Computed values

formula  space group  case  theory  remark  result
electron-attachment-induced cleavage of vapor-phase TaHF into neutral TaH and the atomic fluorine anion  -  -  r2SCAN-D4//ωB97X-D3(BJ)  not checked against measurements; includes a large, rough spin-orbit shift; a ground state's spin is unsure  thermochemical threshold Eth(0 K) 3.23 eV
the reaction AlHCl2* → AlHCl* + Cl* on Al-terminated RuAl(100)  -  -  harmonic transition-state theory on optB88-vdW//rev-vdW-DF2  the same calculation in rev-vdW-DF2 missed its lab check on barriers  log10 of the forward rate constant in s⁻¹ at 200 °C 7.0; log10 of the forward rate constant in s⁻¹ at 300 °C 8.0; log10 of the forward rate constant in s⁻¹ at 400 °C 8.8; base-10 logarithm of the per-site reverse rate constant in s⁻¹ at 300 °C and unit coverages 10.0; log10 of the probability of reaction per surface impingement from the gas at 300 °C 0.0
amorphous In-Ga-Zn-O (In:Ga:Zn = 3:1:2)  -  O atom (bonded to 3 In and 1 Ga; 2.35 Å from the defect) at interstitial H (charge -1; as H on metal; nearest metals In at 1.8 Å, Ga at 2.2 Å, Zn at 2.3 Å, In at 3.1 Å and In at 3.3 Å)  HSE06 on r2SCAN geometries  such values missed their lab check; a learned potential made the glass; usually not the lowest form at this charge  ¹⁷O NMR quadrupolar coupling parameter C_Q -3.79 MHz
rutile TiO2 with 2 Sc for Ti and 1 O vacancy in 8 formula units  -  lowest arrangement found, (110) film at 0% biaxial strain, space group Imm2  r2SCAN+rVV10  not checked against measurements; for one orientation of the dopants  strain energy E_strain relative to the zero-stress cell 0.0 meV per formula unit; ½(σ11 + σ22) in the film plane (positive when tensile) 0.0 GPa
bare GaSb(110)  -  reaction N (adatom) + Sb (top layer) → N (top layer) + Sb (adatom) (an adatom's exchange into the top layer), 1.58 nm² supercell  RPBE//r2SCAN+rVV10  not checked against measurements; other bonds change too  barrier height 0.51 eV; activation energy for the back reaction 0.32 eV
isolated system of one neutral nitrogen atom and one neutral osmium atom  -  lowest state found, head-on (180° c.m. scattering), c.m. energies  scalar-relativistic MP2  not checked against measurements; lacks spin-orbit coupling, which matters here  distance of closest approach r0 at E = 1 eV 1.269 angstrom; distance of closest approach r0 at E = 3 eV 1.240 angstrom; distance of closest approach r0 at E = 10 eV 1.161 angstrom; distance of closest approach r0 at E = 30 eV 1.033 angstrom; distance of closest approach r0 at E = 100 eV 0.846 angstrom
gaseous InMe2(NH2)⁻  -  doublet, anion of: amidodimethylindium  ωB97X-D3(BJ)  -  indium–carbon distance (centre to ligand) 2.221 angstrom; In–N separation 2.147 angstrom; θ_C-In-C 112 deg; bond angle ∠(C–In–N) 106 deg
aqueous reaction H2SO4 + Ga(OH)2(OGa(OH)2(H2O))(H2O) → S(O)2(OH)(OGa(OH)2(H2O)) + Ga(OH)3(H2O)  -  undissociated solutes at 1 mol L⁻¹ in pure water, no explicit solvent molecules  r2SCAN-D4/SMD//B3LYP-D4  checked against only a few measurements  ΔrG(25 °C) -10.9 kJ mol⁻¹
Si-substituted Pbca HfO₂ (antipolar orthorhombic), Si/(all cations) = 6.25%  -  -1% biaxial strain relative to the polar phase's (111) plane, lowest-energy orientation for this phase, one Hf₃₀Si₂O₆₄ SQS cell  HSE06 on r2SCAN+rVV10 geometries  not checked against measurements  highest occupied energy level vs. that of the ferroelectric Pca2_1 film, aligned on the anions 0.10 eV; CBO with respect to the polar Pca21 film, aligned at the anions -0.36 eV
Os  P6₃/mmc, #194  vacancy-mediated migration of tungsten, on the Os sublattice, in a pair with one Os vacancy  RPBE on r2SCAN geometries  not checked against measurements  barrier to migration parallel to the (001) plane 3.01 eV; upper bound on the barrier to 3D long-range migration, Em 3.14 eV; highest transition-state energy among the impurity hops, referenced to the ground-state impurity–vacancy complex 2.31 eV; Eb(solute–vacancy), with Eb > 0 for attraction 0.01 eV
beta-Ga₂O₃  -  calcium dopant on a gallium site, charge -1, on the Ga site with 6 O at 1.94 to 2.07 Å, atom: Ga with 6 O at 1.89 to 2.07 Å, 3.1 Å from the defect  DFT-r2SCAN  -  ground-state Bader charge of Ga 1.99 e; defect-induced change in the Bader charge on gallium -0.01 e
triclinic RhBi₂  -  relaxed using the r2SCAN functional, a the shortest axis and c the longest  r2SCAN with spin–orbit coupling  without dispersion, so weakly bound layers or chains may lie too far apart  resistivity-mean free path product ρλ in the constant-λ approximation (from the orientationally averaged conductivity) 98.5 ×10⁻¹⁶ Ω m²
interstitial O₂ molecule in a-GaZnO with Ga:Zn = 5:1  -  next to a cavity, relaxed structure at charge 0: triplet O₂ bound to Zn through one O at 2.46 Å, second O not metal-bound, EF at CBM, vs. O₂(g)  HSE06 (relaxed in HSE06)  a learned potential made the glass; not checked against measurements, and a related check on crystals missed; without dispersion; one site in one model  formation energy of the defect in the 0 charge state 1.71 eV; formation energy of the defect in the -1 charge state 0.54 eV; formation energy of the defect in the -2 charge state -0.49 eV
Zr₂Al₄C₅  R3̄m, #166  structure optimized with r2SCAN  LAK  -  resistivity–mean free path product for transport along a, constant-λ approximation 33.4 ×10⁻¹⁶ Ω m²; ρλ along the c axis at constant λ 112 ×10⁻¹⁶ Ω m²; resistivity-mean free path product ρλ in the constant-λ approximation (from the orientationally averaged conductivity) 43.6 ×10⁻¹⁶ Ω m²
Ge(100) (2×1) reconstructed surface with every dimer atom capped by one H  -  reaction Ge-H* + SiH2Cl2 → Ge-SiH2Cl* + HCl, surface cell area 1.28 nm²  r2SCAN+rVV10  -  H–Cl separation at the saddle point for the bond that forms 1.87 angstrom; Si–Ge separation at the saddle point for the bond that forms 2.74 angstrom; Ge–H separation at the saddle point for the bond that breaks 1.80 angstrom; Si–Cl separation at the saddle point for the bond that breaks 2.77 angstrom; lower bound on the imaginary frequency along the reaction coordinate at the transition state 536 1/cm
a-In-Ga-O (cation ratio In:Ga = 1:1)  -  O atom (bonded to 1 In and 2 Ga; 3.63 Å from the defect) at interstitial H (charge -1; as H on metal; nearest metals In at 1.7 Å, In at 2.0 Å, Ga at 3.2 Å, Ga at 3.5 Å and In at 3.5 Å)  DFT-r2SCAN  not checked against measurements; a learned potential made the glass; usually not the lowest form at this charge; includes a lasting rearrangement of the glass; without the cell's charged background, about 0.2 eV higher per unit of positive charge; with the core hole its sign may differ  O 1s XPS binding energy shift (initial-state approximation) referenced to the mean of all O sites in the defect-free film -0.15 eV; initial-state O 1s core-level binding energy shift relative to the same atom in the defect-free structure -0.07 eV